[rev-vdW-DF2] reaction Al(CH3)(Cp)* → Al(Cp)* + CH3* on Al/Ni-terminated NiAl(110) (remark: this method puts whole depositions too far uphill): Δ_rE for separately adsorbed species = -0.10 eV